Calculated properties

Calculations on Ba3Fe2ScO8 (#13) with r2SCAN+U yield a minimum Fe–O interatomic distance of 1.78 Å, a minimum Sc–O interatomic distance of 2.10 Å and a minimum Ba–O interatomic distance of 2.49 Å.
Calculations on Zr4AuInC2 (#187) with DFT-r2SCAN yield a DOS at E_F with SOC of 0.55 per eV per atom.